DFT results

According to PW6B95-D3(BJ)//ωB97X-D3(BJ), the encounter complex in the gas-phase protolytic reaction of Ta(OH)2Br3 with H2O yielding Ta(OH)3Br2 and HBr (spin singlet) (remark: not checked against measurements) has an enthalpy relative to the separated reactants at 298 K of -67.2 kJ mol⁻¹.